{"compound": "non-crystalline Al–Ca–P–O (21.5 at.% Al, 10.2 at.% Ca, 7.4 at.% P and 60.9 at.% O)", "method": "DFT-r2SCAN", "remark": "a learned potential made the glass", "static dielectric constant": 8.28}
{"compound": "non-crystalline Ta–Nb–Al–O (22.1 at.% Ta, 4.4 at.% Nb, 2.9 at.% Al and 70.6 at.% O)", "method": "r2SCAN with HSE06's shift", "remark": "a learned potential made the glass", "calculated Tauc gap [eV]": 4.55, "refractive index at 633 nm": 2.086}
{"compound": "non-crystalline Si–O–N (37.5 at.% Si, 37.5 at.% O and 25 at.% N)", "method": "r2SCAN+rVV10", "remark": "a learned potential made the glass", "density [g/cm³]": 2.741, "Young's modulus [GPa]": 153, "mean coordination of the cations": 4.00, "mean bond length [Å]": 1.681, "formation energy [eV/atom]": -2.11}
{"compound": "non-crystalline SiC0.446N0.092 (2.291 g/cc)", "method": "r2SCAN+rVV10", "remark": "a learned potential made the glass", "Young's modulus [GPa]": 136, "mean bond length [Å]": 2.069, "formation energy [eV/atom]": 0.212, "pressure [GPa]": -6.9}